- Fe2SiSe4 [Pnma]: r2SCAN meta-GGA E_f -0.39 eV per atom
- NbI3F2 [P21/m]: r2SCAN+D4 E_f -1.60 eV per atom
- ZrTh2O6 [Imm2]: HSE06 hybrid DFT E_f -3.80 eV per atom
- PdGeS3 [C2/m]: r2SCAN+rVV10 E_f -0.43 eV per atom
- Li8Sb2O9 [P-1]: r2SCAN meta-GGA E_f -2.01 eV per atom
- Fe4TaSc [F-43m]: r2SCAN meta-GGA E_f -0.12 eV per atom
- AgBiTe2 (silver bismuth telluride) [Pnma]: DFT (PBEsol) E_f -0.09 eV per atom
- NbTeSCl2 [Cm]: r2SCAN+rVV10 E_f -1.10 eV per atom